First-principles data

With PBEsol, we obtain for a Cl substitutional on S (site 1 of 6) in CdS6Zn5 (space group P3m1) (1 in 18) (remark: doubtful) a substitution energy of 1.43 eV.
Calculations on a neutral Se monovacancy in Pb3SSe2SnTe (space group Pmmm) (32-atom cell, from the pure elements) with PBE yield a defect formation energy of 2.10 eV.
Calculations on a neutral Ge-on-Si antisite (next to 4 Si) in SiGe (space group P-3m1) (under -1.2% of biaxial strain in the (0001) plane, 32-atom cell, Si-rich) with MACE-MPA-0 (machine-learned potential) yield a defect formation energy of 0.00 eV.
With LDA, we obtain for a La substitutional on Sr in ordered Sr0.5Ca0.5CAs2 (space group Pmmm) (1 in 4) a density of states within about 0.4 eV of the Fermi level of 0.277 states/eV per atom.
Calculations on a neutral As monovacancy (next to 3 Al and 1 In) in ordered In0.5Al0.5P0.5As0.5 (space group R3m) (32-atom cell) with r2SCAN yield a largest spin moment on one atom of 0.066 μB.
Calculations on a neutral Ti vacancy in TiTaSi4 (space group F222) (36-atom cell, from the pure elements) with PBE yield a defect formation energy of 3.78 eV.
With PBEsol, we obtain for a (001)-oriented CoGe2Ir surface (space group P2_1) (4.8 Å film) a work function of 4.76 eV.
With MACE-MPA-0 (machine-learned potential), we obtain for GeSi3Sn2 (space group P3m1) an elastic constant C44 of 24.11 GPa, a Poisson's ratio (Hill average) of 0.327, a Vickers hardness (empirical estimate) of 3.986 GPa, a longitudinal speed of sound in a polycrystal of 4.905 km/s, a transverse speed of sound in a polycrystal of 2.489 km/s and an elastic Debye temperature of 281.8 K.
Calculations on Co7Ge6Ti4 (space group Im-3m) with r2SCAN yield a density of states within about 0.4 eV of the Fermi level of 0.540 states/eV per atom.
With r2SCAN+D3(BJ), we obtain for a neutral S monovacancy (site 2 of 3) in ordered Hf0.75Ti0.25S2 (space group P2/m) (24-atom cell, from the pure elements) a defect formation energy of 3.19 eV.
Calculations on As2GaSc (space group P3m1) with r2SCAN yield a highest zone-centre vibration of the computed cell of 281.8 cm⁻¹.
With PBEsol, we obtain for InAlO3 (space group R32) an energy of formation of -2.28 eV/atom.
Calculations on ordered In0.25Ga0.75Se (space group Cm) with PET-OMat-S+D3(BJ) (machine-learned potential) yield an energy of formation of -0.53 eV/atom.
With PBE+D4, we obtain for a sheet of Bi3SbSe6 (remark: doubtful) an ionization energy of 5.93 eV.
Calculations on AlIn2O6Sc (space group Cm) with PBE yield a density of 5.409 g/cm³, a mean distance to the nearest neighbour of 1.998 Å, a lattice constant a of 11.72 Å, a lattice constant b of 3.182 Å, a lattice constant c of 6.779 Å and a β of the conventional cell of 105.1 °.
Calculations on In6Sn (space group C2/m) with PET-OMAD-S (machine-learned potential) (remark: doubtful: it relaxed to a cell whose proportions differ from the given one's by over 8%) yield a volume of 25.8 Å³/atom.